Computed values

Compound & System & Method & Remark & Rh 3d5/2 core-level binding energy (CLBE, Fermi-level reference, aligned to one measured peak) [eV] & ΔBE(Rh 3d5/2) vs. the substrate peak [eV] \\
\hline
clean Rh(111) surface & surface Rh atom (bonded to 9 Rh, and to C of the adsorbate; 0.1 Å above the adsorbate-free surface's top heavy atom; one of 5 alike) beside the adsorbed product of the step W(CO)5* → W(CO)4* + CO* (earlier: W(CO)6 dissociates at its bond to CO), adsorbed at a surface density of 1.01 × 10¹⁴ per cm² & RPBE ΔSCF on r2SCAN+rVV10 geometries & its lab check passed, but had no case like this; the product may have lower forms & 306.91 & -0.31 \\